We ran r2SCAN+rVV10 on wurtzite GaN alloyed with Dy at 4.17% of the cation sites (stress-free, one quasi-random Ga46Dy2N48 cell, single domain) (remark: not checked against measurements) and found that its e$_{33}$ is 0.88 C/m2, its e$_{31}$ is -0.46 C/m2, its e$_{15}$ is -0.32 C/m2 and its e$_{31}$,f is -0.71 C/m2.

We ran r2SCAN-D4//PBE0-D3(BJ) on the gas-phase reaction BMe2(NHtBu) → BMe2(NH2) + Me2C=CH2 (remark: not checked against measurements) and found that its ΔH‡ (298 K), one step is 305.2 kJ/mol.

When Mo(NH$_{3}$)(g) dissociating to Mo(g) and NH$_{3}$(g) is calculated with PBE0-D3(BJ)//ωB97X-D3(BJ) (remark: not checked against measurements; a ground state's spin is unsure), the bond dissociation energy at 0 K is 0.24 eV.

We ran ωB97M-V/C-PCM//B3LYP-D4 on the aqueous cleavage of the Si-O bond of Si(CH3)3-OSi(OH)3 (a cluster model of a silylated oxide or low-k film) by H3PO4 (3 further explicit waters, etchant at 1 mol/L, direct path with no adduct) (remark: this method missed its lab check) and found that its G$_{rel}$ of the reactant complex (RC) at 25 °C, with the infinitely separated reactants set to zero is 16.0 kJ/mol, its Gibbs energy of the transition state relative to the separated reactants (Si-O forms, Si-O breaks and H transfer, 25 °C) is 108.1 kJ/mol and its relative free energy of the product complex (PC) at 25 °C, with the sum of the isolated reactants set to zero is 20.2 kJ/mol.

When an N vacancy near the Si$_{3}$N$_{4}$/GaN interface, polar faces of GaN (3.9 Å into the GaN from interface 1, the Ga face, (0001), of GaN against Si3N4, at a site bonded to 4 Ga) is calculated with DFT-HSE06 (remark: one site in one model; this method missed its lab check), the effective correlation energy U_eff at charge state +2 is -0.10 eV, the effective correlation energy U_eff at charge state +1 is 2.41 eV and the effective correlation energy U_eff at charge state 0 is 0.28 eV.

When AlN in the flat-layer P6_3/mmc-type hexagonal structure (planarity imposed), 16.7% of cation sites occupied by Sc (clamped to the wurtzite phase's (0001) plane at -2% biaxial strain, one quasi-random Al40Sc8N48 cell) is calculated with r2SCAN+rVV10 (remark: not checked against measurements), the unit-cell dimension a is 3.116 angstrom and the lattice constant c is 4.554 angstrom.

When bulk Ge (Fd-3m) containing Sn_Ge defects at a site fraction of 1.85% (8.1×10²⁰ cm⁻³) (periodic array of neutral dopants, at the undoped r2SCAN lattice, no spin-orbit coupling, conduction band edge taken at L) is calculated with TASK on r2SCAN geometries (remark: not checked against measurements), the energy shift of the top of the valence band on doping, with the cores of the host atoms lined up is 0.033 eV, the unfolded spectral weight of the valence band maximum is 99 %, the Sn contribution to the valence band maximum is 3.2 %, the ΔE$_{CBM}$ (doped minus undoped, host cores aligned) is 0.021 eV, the fraction of spectral weight preserved at the conduction band edge is 98 % and the Sn character of the CBM is 1.0 %.

We ran CCSD(T)//ωB97X-D3(BJ) on gaseous SbBr2(NH2) (name: amidodibromoantimony) (remark: not checked against measurements) and found that its IP_vert is 9.79 eV, its adiabatic ionization potential is 9.22 eV, its vertical electron affinity (VEA) is 0.29 eV, its electron affinity E(optimized neutral) − E(optimized anion) is 1.79 eV and its anion vertical electron detachment energy (VEDE) is 2.92 eV.

We ran r2SCAN+rVV10 on HfO$_{2}$:Ti (Pca2₁, Ti on 9.38% of cation sites) (stress-free, one quasi-random Hf29Ti3O64 cell) (remark: not checked against measurements) and found that its unit-cell dimension a is 5.224 angstrom, its cell length b is 4.989 angstrom and its lattice constant c is 5.025 angstrom.

When Cl$_{i}$ in h-boron nitride is calculated with r2SCAN+rVV10 with HSE06 band edges (remark: a lower state may be missing), the q$_{max}$ (stable charge states) is 1 e and the lowest stable charge state is -1 e.

We ran HSE06 on r2SCAN geometries on an O atom (bonded to 1 In and 3 Zn at 1.96 to 2.12 Å) in amorphous In-Zn oxide (In:Zn = 1:3) (defect-free, quenched sample 2) (remark: such values missed their lab check; a learned potential made the glass) and found that its ¹⁷O quadrupole coupling constant (C_Q) is 3.19 MHz.

When B on Al's site next to a vacancy of Al in wurtzite AlN in P63mc (charge 0, spin 3/2, about C1 symmetry, nucleus: N with 3 Al at 1.86 to 1.88 Å, 3.76 Å from the atom with the most spin) is calculated with DFT-HSE06, the ¹⁴N Fermi contact hyperfine constant is 10.3 MHz, the b(¹⁴N) in A∥ = a + 2b is 10.5 MHz, the ¹⁴N nuclear quadrupole coupling constant is 4.58 MHz, the η is 0.03, the Voronoi spin population of the atom is 0.686 electrons and the atomic s spin population ρ$_{s}$ (PAW sphere) is 0.019 electrons.

We ran DFT-PBEsol on the antipolar Pbca phase of Hf$_{0.5}$Zr$_{0.5}$O$_{2}$ with Sc substituted on 18.8% of the cation sites and 4.69% of the O sites vacant for charge compensation (stress-free, one quasi-random Hf13Zr13Sc6O61 cell) (remark: not checked against measurements; the polar phase is strongly distorted; a more distorted form of the stress-free polar phase is lower) and found that its energy above the polar orthorhombic phase (Pca2_1) is -5.7 meV per formula unit.

We ran r2SCAN+rVV10 on a 3-atom platinum nucleus on the clean ZrN(100) surface (lowest form found, unreacted with the surface) (remark: this method missed its lab check; the program warned about an electronic state) and found that its dissociation energy for loss of one atom as an isolated adatom is 0.70 eV.

We ran RPBE//r2SCAN+rVV10 on the etch step *RuO2 + *F → RuO2F(g) (the Ru is an adatom, and takes F from the terrace) on Ru(0001) with 4.0×10¹⁴ cm⁻² F adsorbed on the terrace (1.01 nm² cell) (remark: not checked against measurements; the open-shell product is less sure) and found that its ΔE$_{r}$ for forming the separated products is 2.71 eV and its desorption energy of the gaseous product from its lowest adsorbed form found is 3.07 eV.

When an F atom (bonded to Si, and to Al of the surface; one of 2 alike) of intact adsorbed SiF4 on clean (110) surface of RuAl (coverage 1.00 per nm²) is calculated with PBEsol ΔSCF on r2SCAN+rVV10 geometries (remark: its lab check passed, but had no case like this; partly dissociated, with a bond stretched by over 18%; at best metastable, as a reacted form is lower), the F 1s BE (vs. E$_{F}$, one-point calibration to experiment) is 684.84 eV.

When interstitial C in monoclinic HfO2 in P21/c (charge +1, spin 1/2, about C1 symmetry, nucleus: O with 1 C at 1.41 Å and 3 Hf at 2.16 to 2.32 Å, 1.41 Å from the atom with the most spin) is calculated with r2SCAN on HSE06 geometries (remark: in a test radical the isotropic part was over 25% off the all-electron value), the isotropic ¹⁷O hyperfine constant A$_{iso}$ is -23.9 MHz and the ¹⁷O axial hyperfine parameter b with A∥ = a + 2b is -14.3 MHz.

We ran B2GP-PLYP-D3(BJ)//ωB97X-D3(BJ) on the gas-phase dissociative ionization e⁻ + SiCl3(NiPr2) → SiCl2(NiPr2)⁺ + Cl + 2 e⁻ (remark: not checked against measurements) and found that its E$_{th}$ (thermochemical, 0 K) is 11.00 eV.

When the gas-phase reaction Mg(SiMe3)2 → Mg(SiMe3) + SiMe3 is calculated with a collision-limit estimate on CCSD(T)//PBE0-D3(BJ) (remark: not checked against measurements), the log10(k∞,max/s⁻¹) at 200 °C is -6.5, the log10(k∞,max/s⁻¹) at 300 °C is -2.1 and the log10(k∞,max/s⁻¹) at 400 °C is 1.0.

When the reaction SiH3Cl(g) → SiH2Cl* + H* (dissociative adsorption; SiH2Cl goes to the Ge atom and H to the Si atom) at the two atoms of one dimer (bare Si and bare Ge) on H/Si(001)-(2×1), H-covered everywhere but the reaction site (2.36 nm² cell) is calculated with r2SCAN+rVV10 (remark: not checked against measurements), the adsorption energy before reaction (negative if bound) is -0.45 eV and the energy of the product relative to the separated reactants is -2.18 eV.

When the gas-phase reaction TiMe4 + H2O → TiMe3(OH) + CH4 is calculated with transition-state theory on PBE0-D3(BJ) (remark: not checked against measurements; the barrier from the reactants' complex may be much higher), the lg(k′/s⁻¹) at 200 °C and 100 Pa coreactant partial pressure, pseudo-first-order is 1.5, the lg(k′/s⁻¹) at 300 °C and 100 Pa coreactant partial pressure, pseudo-first-order is 1.8 and the lg(k′/s⁻¹) at 400 °C and 100 Pa coreactant partial pressure, pseudo-first-order is 2.0.

We ran DFT-r2SCAN on Ag$_{Si}$ in 4H-silicon carbide in P6$_{3}$mc (on the hexagonal site of Si, net spin 2 μB at charge +1 and 3 μB at charge 0) (remark: such energies were too low in their lab check) and found that its photon energy of vertical emission on electron capture at charge +1, if radiative is 2.32 eV and its vertical absorption energy for exciting a valence band electron to the defect at charge +1 is 0.29 eV.

When bulk SnO$_{2}$ (P42/mnm) in which Pb substitutes for 6.25 mol% of the Sn (dopant density 1.7×10²¹ cm⁻³) (periodic array of neutral dopants, at the undoped r2SCAN lattice, no spin-orbit coupling) is calculated with TASK on r2SCAN geometries (remark: not checked against measurements), the change in energy on doping of the lowest level arising from the conduction band edge splitting is -0.276 eV, the lowest-sublevel spectral weight of the split conduction band minimum (CBM) is 91 %, the change in energy on doping of the second-lowest level arising from the conduction band edge splitting is 1.965 eV and the unfolding weight of the second CBM sublevel in order of increasing energy is 7 %.

When C at the Cu(001)/TiN(001) coincidence interface (one solute atom per 0.83 nm², matched at 13:9 surface cells, rotated by 33.7°, TiN strained by 1.5% and 1.5%) is calculated with DFT-r2SCAN (remark: not checked against measurements; an idealized interface, with no sites tried inside the TiN), the impurity segregation energy at the preferred site with respect to an interstitial position in bulk Cu (negative = exothermic) is -1.45 eV.